Task: estimate the r2SCAN ΔSCF on r2SCAN+rVV10 geometries result for a surface Al atom (bonded to 5 O, and to F of the adsorbate; 2.0 Å below the adsorbate-free surface's top heavy atom) beside intact adsorbed CH3F on Al2O3 (amorphous, 7.2 surface OH per nm²) (coverage 0.90 per nm²) (remark: its lab check passed, but had no case like this; one small patch, and a learned potential made the glass; the surface is metastable, as it has a lower form).
Answer: core-level Al 2p3/2 binding-energy shift (relative to the substrate's own line) 0.90 eV, initial-state part of the Al 2p3/2 shift (relative to the substrate's own line) 0.69 eV and final-state (screening) part of the Al 2p3/2 shift (relative to the substrate's own line) 0.21 eV